Simulation summary

Crystal & Symmetry & System & Method & Remark & Result & observed \\
\hline
MnFe4(0001) & R-3m, rhombohedral & 8.0 Å slab & WC & - & net magnetic moment 2.01 μB per atom & - \\
YScInAl & F-43m & - & rev-vdW-DF2 & doubtful: it includes the strain energy of another functional's geometry & formation energy -0.45 eV per atom & - \\
Nb2Co3Zn2(10-11) & R-3m, rhombohedral & 10.7 Å slab & DFT (PBEsol) & - & work function 3.58 eV & - \\
MoVS3Se & Pmm2 & neutral Mo-on-V antisite (next to 2 S and 4 Se), 24-atom cell & mBEEF & - & density of states within about 0.4 eV of the Fermi level 0.431 states/eV per atom & - \\
BaPt4In6 & P-6m2, hexagonal & - & SOGGA & - & density of states within about 0.4 eV of the Fermi level 0.367 states/eV per atom & - \\
Pt4Cu3Al & C2/m, monoclinic & - & PET-OMat-S (machine-learned potential) & without LO-TO splitting & highest zone-center phonon frequency 298 cm⁻¹ & - \\
ZrTiMoCu & F-43m, cubic & Ti-site Ta, substituted fraction x = 1/8 & WC & - & density of states within about 0.4 eV of the Fermi level 0.796 states/eV per atom & - \\
CaY2Te3 & P-3m1, trigonal & - & SevenNet-0 (machine-learned potential) & - & lowest optical phonon at the zone centre (negative if imaginary) 65.99 cm⁻¹ & - \\
4H-PbI2 & - & - & r2SCAN+D3(BJ) & - & lattice constant a 4.581 Å; lattice constant c 14.20 Å; density 5.932 g/cm³; mean distance to the nearest neighbour 3.242 Å; mean spacing of the layers 7.100 Å & a = 4.56, c = 13.96 Å (4H); PbI2 (P-3m1): density 6.12 g/cm³ \\
HfSe2 & - & Se-site Te in a sheet, substituted fraction x = 1/32 & HISS & - & ionization potential 6.44 eV & - \\
SrCrF5 & C2/c, monoclinic & neutral F vacancy (site 1 of 3), supercell size: 28 atoms, reference: pure elements & DFT (PBEsol) & - & formation energy 4.99 eV & - \\
BaIrIn2(001) & Cmcm, orthorhombic & 12.1 Å slab & BEEF-vdW & - & work function 3.71 eV & - \\
NbMoPtAl5 & Pmm2, orthorhombic & - & PBEsol+DMFT & - & computed band gap 0.00 eV & - \\
MnCoPtZn & F-43m, cubic & neutral Co vacancy, 32 atoms/cell & DFT (PBEsol) & - & density of states within about 0.4 eV of the Fermi level 0.706 states/eV per atom; spin polarisation near the Fermi level 24.08 %; net spin moment of the cell 33.19 μB; largest spin moment on one atom 3.310 μB & - \\
Bi5SbTe9 & P3m1, trigonal & - & HSE06+D3(BJ) & - & computed widest gap near the Fermi level 0.771 eV; computed gap between filled and empty levels 0.771 eV & - \\
Ti2FeCoSb2(110) & I-42d, tetragonal & 8.3 Å slab & WC & - & density of states within about 0.2 eV of the Fermi level 0.704 states/eV per atom; spin polarisation near the Fermi level -25.16 %; largest spin moment on one atom 1.645 μB & - \\
Fe11Ge5 & Pm-3m & - & PBEsol+DMFT & - & largest lasting moment of a d shell in the paramagnet 2.481 μB; largest instantaneous moment of a d shell 2.700 μB & - \\
stannite Cu2ZnSnS4 & - & - & WC & - & computed gap between filled and empty levels 0.149 eV & - \\
Pd15AuSn4 & P4/mmm, tetragonal & - & r2SCAN meta-GGA & - & lattice constant a 4.002 Å; lattice constant c 19.89 Å & - \\
La2CuSi2 & C2/m, monoclinic & Si-site Sn (3-fold site), substituted fraction x = 1/12 & PET-OMAD-S (machine-learned potential) & - & substitution energy 0.26 eV & - \\
CoPtNi2SiGe & Imm2 & - & SOGGA & doubtful: it includes the strain energy of another functional's geometry & formation energy -0.46 eV per atom & - \\
TaSe2 & - & neutral Se on the Ta site in a sheet, 36 atoms/cell & DFT (PBEsol) & - & work function 5.37 eV & - \\
CdZn5S2Se4 & P1, triclinic & Zn-site In (site 5 of 5), substituted fraction x = 1/10 & DFT-LDA & doubtful: it includes the strain energy of another functional's geometry & substitution energy 1.35 eV & - \\
Y6CoI10 & P-1, triclinic & neutral Y on the I site (site 3 of 5), 34 atoms/cell & r2SCAN+rVV10 & - & net spin moment of the cell 0.000 μB; largest spin moment on one atom 0.357 μB & - \\